First-principles data

1. ThNi<sub>2</sub>Si<sub>2</sub> (I4/mmm), compare: structure: RPBE against the same structure DFT-RPBE total energy minus that of the lower structure reported for this attempt 10 meV per atom
2. ScCuSn (P6<sub>3</sub>mc), compare: structure: RPBE against the same structure DFT-RPBE total energy minus that of the lower structure reported for this attempt 2 meV per atom